Computed values

tetragonal NbP(103)/rhombohedral RbSmS₂(101̄4) interface by r2SCAN+rVV10 with HSE06 band edges (remark: this method failed a lab check: a barrier's change between two metals on one substrate; 4f levels left out) → φ_Bn 1.31 eV, φ_Bp 1.78 eV
As in place of Ge at the interface of GeO2 on Ge(111), 1.79×10¹⁴ per cm² by r2SCAN (remark: a nearly equal site gives another shift; energies inside the oxide are probably several eV too high; an idealized interface; this method failed its lab check) → relative energy (O site in bulk-like GeO₂ vs. main interface site) 0.45 eV, relative energy (Ge site in bulk-like GeO₂ vs. main interface site) 2.16 eV
a-Si₀.₉B₀.₁O₀.₇₈N₀.₇₈/4H-SiC interface by r2SCAN with hybrid band edges (remark: a learned potential made the glass) → hole barrier height 0.845 eV
ScGa₃/AlN(101̄0) Schottky contact by r2SCAN with HSE06 band edges (remark: this method failed its lab check) → φ_Bn 2.62 eV, φ_Bp 2.99 eV
Pm-3m Ti3AlC(111) on Cm InGa3N4(010) [wurtzite (11-20)] by r2SCAN+rVV10 with HSE06 band edges (remark: this method failed a lab check: a barrier's change between two metals on one substrate) → φ_Bn -0.11 eV, φ_Bp 2.29 eV
P42/mnm MgF2(101) on Cmc21 Mg2PN3(100) by r2SCAN+rVV10 with HSE06 band edges → valence-band offset (MgF₂ minus Mg₂PN₃) -4.54 eV, conduction-band offset (MgF₂ minus Mg₂PN₃) -0.06 eV
M-GdNbO₄(110)/cubic BAs(110) interface by r2SCAN+rVV10 → work of separation 0.87 J/m^2, shortest nearest-neighbour distance across the interface 1.44 angstrom, interfacial dipole energy -1.48 eV
CrB/β-Ga₂O₃(001) Schottky contact by r2SCAN with HSE06 band edges (remark: this method failed its lab check) → φ_Bn 0.38 eV, φ_Bp 3.81 eV
monoclinic Pt₃Si(101̄)/monoclinic Gd₃BiO₃(100) interface by r2SCAN+rVV10 with HSE06 band edges (remark: this method failed a lab check: a barrier's change between two metals on one substrate; 4f levels left out) → φ_Bn 0.99 eV, φ_Bp -0.37 eV
P4/mmm MnPd(001) on P4/nmm AgLaOS(001) by r2SCAN+rVV10 → shortest nearest-neighbour distance across the interface 2.67 angstrom, interfacial dipole energy 0.67 eV
VRh₃/4H-SiC(0001̄) Schottky contact by r2SCAN → specific interfacial energy 0.60 J/m^2
MoSi₂(001)/Si(110) interface with Zr substituted for Mo, 1.59×10¹⁴ per cm² by r2SCAN (remark: an idealized interface; this method failed its lab check) → n-SBH shift relative to the undoped interface -0.05 eV